First-principles data

Within HSE06 on r2SCAN geometries, a Zn atom (bonded to 4 O; 3.66 Å from the defect) at an O vacancy holding two H (charge 0; as two H on metals; the missing O was bonded to 4 In; nearest metals In at 1.7 Å, In at 2.4 Å, In at 2.4 Å, In at 2.8 Å and Zn at 3.7 Å) in amorphous ternary oxide containing indium and zinc in a mole ratio of 2 to 1 (remark: such values missed their lab check; a learned potential made the glass; includes a lasting rearrangement of the glass) is found to have a ⁶⁷Zn quadrupole coupling constant (C_Q) of 15.1 MHz.
Within HSE06 on r2SCAN geometries, a Zn atom (bonded to 4 O; 2.58 Å from the defect) at interstitial H (charge +1; as a hydroxyl; nearest metals Zn at 2.4 Å, Zn at 2.4 Å, Zn at 2.5 Å, Zn at 2.6 Å and Zn at 2.7 Å) in amorphous ternary oxide containing indium and zinc in a mole ratio of 1 to 5 (remark: such values missed their lab check; a learned potential made the glass; includes a lasting rearrangement of the glass) is found to have a ⁶⁷Zn quadrupole coupling constant (C_Q) of 19.5 MHz.
Within LAK on r2SCAN geometries, a Zn atom (bonded to 5 O; 2.69 Å from the defect) at an O vacancy holding two H (charge +2; as one H on metal and a hydroxyl; the missing O was bonded to 3 In and 1 Zn; nearest metals In at 2.2 Å, In at 2.4 Å, Zn at 2.5 Å, In at 3.1 Å and In at 3.2 Å) in amorphous In-Ga-Zn-O (In:Ga:Zn = 1:3:6) (remark: such values missed their lab check; a learned potential made the glass) is found to have a ⁶⁷Zn quadrupole coupling constant (C_Q) of 17.7 MHz.
Within HSE06 on r2SCAN geometries, a Zn atom (bonded to 4 O at 1.92 to 2.01 Å) in amorphous ternary oxide containing gallium and zinc in a mole ratio of 1 to 2 (sample 7, generated by quenching, no defect introduced) (remark: such values missed their lab check; a learned potential made the glass; the sign means little, as η is near 1) is found to have a ⁶⁷Zn quadrupole coupling constant (C_Q) of -15.5 MHz.
A Zn atom (bonded to 4 O; 2.33 Å from the defect) at interstitial H (charge +1; as a hydroxyl; nearest metals Zn at 2.3 Å, Ga at 2.5 Å, In at 2.6 Å, In at 3.4 Å and In at 3.4 Å) in amorphous In-Ga-Zn-O (In:Ga:Zn = 4:1:1) was studied in LAK on r2SCAN geometries (remark: such values missed their lab check; a learned potential made the glass; includes a lasting rearrangement of the glass), where its ⁶⁷Zn quadrupole coupling constant (C_Q) equals 30.7 MHz.
A Zn atom (bonded to 4 O at 1.94 to 2.10 Å) in amorphous ternary oxide containing gallium and zinc in a mole ratio of 1 to 1 (sample 7, generated by quenching, no defect introduced) was studied in HSE06 on r2SCAN geometries (remark: such values missed their lab check; a learned potential made the glass), where its ⁶⁷Zn quadrupole coupling constant (C_Q) equals 11.7 MHz.
A Zn atom (bonded to 4 O; 3.71 Å from the defect) at an O vacancy (charge 0; the missing O was bonded to 2 Ga and 1 Zn; nearest metals Ga at 1.3 Å, Ga at 1.5 Å, Zn at 2.6 Å, Zn at 3.1 Å and Zn at 3.1 Å) in amorphous ternary oxide containing gallium and zinc in a mole ratio of 1 to 5 was studied in HSE06 on r2SCAN geometries (remark: such values missed their lab check; a learned potential made the glass), where its ⁶⁷Zn quadrupole coupling constant (C_Q) equals 23.3 MHz.
A Zn atom (bonded to 5 O; 2.30 Å from the defect) at an O vacancy (charge +2; the missing O was bonded to 2 In and 2 Zn; nearest metals Zn at 2.3 Å, Zn at 2.3 Å, In at 2.7 Å, In at 3.0 Å and Zn at 3.0 Å) in amorphous ternary oxide containing indium and zinc in a mole ratio of 1 to 2 was studied in LAK on r2SCAN geometries (remark: such values missed their lab check; a learned potential made the glass), where its ⁶⁷Zn quadrupole coupling constant (C_Q) equals 21.3 MHz.
Within r²SCAN, a Zn atom (bonded to 4 O; 3.65 Å from the defect) (the lower in coupling of 2 such) at an O vacancy (charge 0; the missing O was bonded to 1 In and 2 Zn; nearest metals Zn at 1.4 Å, Zn at 1.7 Å, In at 1.9 Å, Zn at 3.4 Å and Zn at 3.5 Å) in amorphous ternary oxide containing indium and zinc in a mole ratio of 1 to 1 (remark: such values missed their lab check; a learned potential made the glass) is found to have a ⁶⁷Zn quadrupole coupling constant (C_Q) of -14.2 MHz and an electric field gradient asymmetry parameter of 0.32.
Within HSE06 on r2SCAN geometries, a Zn atom (bonded to 4 O; 3.90 Å from the defect) at interstitial H (charge +1; as a hydroxyl; nearest metals Zn at 2.6 Å, In at 2.6 Å, Ga at 2.6 Å, In at 2.7 Å and Zn at 2.8 Å) in InGaZnO4 in the amorphous phase (remark: such values missed their lab check; a learned potential made the glass; includes a lasting rearrangement of the glass; the sign means little, as η is near 1) is found to have a ⁶⁷Zn quadrupole coupling constant (C_Q) of 25.5 MHz.
A Zn atom (bonded to 4 O; 3.35 Å from the defect) at an O vacancy holding two H (charge +2; as one H on metal and a hydroxyl; the missing O was bonded to 4 In; nearest metals In at 2.2 Å, In at 2.2 Å, In at 2.5 Å, Zn at 3.0 Å and In at 3.1 Å) in amorphous In-Ga-Zn oxide (In:Ga:Zn = 2:1:3) was studied in HSE06 on r2SCAN geometries (remark: such values missed their lab check; a learned potential made the glass; includes a lasting rearrangement of the glass), where its ⁶⁷Zn quadrupole coupling constant (C_Q) equals 20.5 MHz.
Within r²SCAN, a Zn atom (bonded to 4 O; 3.69 Å from the defect) at an O vacancy holding one H (charge +1; as H on metal; the missing O was bonded to 4 Zn; nearest metals Zn at 1.9 Å, Zn at 2.0 Å, Zn at 2.0 Å, Zn at 3.0 Å and Zn at 3.5 Å) in amorphous ternary oxide containing indium and zinc in a mole ratio of 1 to 3 (remark: such values missed their lab check; a learned potential made the glass; the sign means little, as η is near 1) is found to have a ⁶⁷Zn quadrupole coupling constant (C_Q) of 27.1 MHz and an electric field gradient asymmetry parameter of 0.94.
Within LAK on r2SCAN geometries, a Zn atom (bonded to 4 O; 3.73 Å from the defect) at an O vacancy (charge +2; the missing O was bonded to 3 Ga and 1 Zn; nearest metals Ga at 1.9 Å, Ga at 2.3 Å, Zn at 2.5 Å, Ga at 2.8 Å and Ga at 3.0 Å) in amorphous ternary oxide containing gallium and zinc in a mole ratio of 5 to 1 (remark: such values missed their lab check; a learned potential made the glass; includes a lasting rearrangement of the glass; the sign means little, as η is near 1) is found to have a ⁶⁷Zn quadrupole coupling constant (C_Q) of 11.1 MHz.
Within LAK on r2SCAN geometries, a Zn atom (with a share of the trapped electrons; neighbours O at 1.97, 2.00 and 2.10 Å; nearest metal In at 2.54 Å; 1.42 Å from the defect) at an O vacancy (charge 0; the missing O was bonded to 2 In, 1 Ga and 1 Zn; nearest metals Zn at 1.4 Å, In at 1.8 Å, In at 2.3 Å, Ga at 2.7 Å and Ga at 3.8 Å) in amorphous In-Ga-Zn-O (In:Ga:Zn = 2:3:1) (remark: such values missed their lab check; a learned potential made the glass; the sign means little, as η is near 1) is found to have a ⁶⁷Zn quadrupole coupling constant (C_Q) of -18.0 MHz and an electric field gradient asymmetry parameter of 0.95.
A Zn atom (bonded to 4 O; 2.70 Å from the defect) at an O vacancy holding two H (charge +2; as one H on metal and a hydroxyl; the missing O was bonded to 2 Ga and 1 Zn; nearest metals Ga at 1.7 Å, Zn at 2.0 Å, Ga at 2.5 Å, Zn at 2.9 Å and Ga at 3.1 Å) in amorphous ternary oxide containing gallium and zinc in a mole ratio of 2 to 1 was studied in LAK on r2SCAN geometries (remark: such values missed their lab check; a learned potential made the glass; includes a lasting rearrangement of the glass), where its ⁶⁷Zn quadrupole coupling constant (C_Q) equals 21.9 MHz.
Within r²SCAN, a Zn atom (bonded to 4 O at 1.89 to 2.06 Å) in amorphous In-Ga-Zn-O (In:Ga:Zn = 1:1:2) (sample 8, generated by quenching, no defect introduced) (remark: such values missed their lab check; a learned potential made the glass) is found to have a ⁶⁷Zn quadrupole coupling constant (C_Q) of 26.5 MHz and an electric field gradient asymmetry parameter of 0.34.
A Zn atom (bonded to 4 O at 1.93 to 2.02 Å) (the higher in coupling of 2 such) in amorphous In-Ga-Zn-O (In:Ga:Zn = 3:2:1) (sample 7, generated by quenching, no defect introduced) was studied in HSE06 on r2SCAN geometries (remark: such values missed their lab check; a learned potential made the glass), where its ⁶⁷Zn quadrupole coupling constant (C_Q) equals 25.5 MHz.